First-principles data

Task: estimate the r²SCAN result for SrAu4GaAl8 in P4mm.
Answer: volume 19 Å³/atom

Q: What does r²SCAN give for IrO<sub>3</sub>Sr in C2/c?
A: The average Bader charge of Sr is 1.67 e, the average Bader charge of Ir is 1.56 e and the average Bader charge of O is -1.08 e.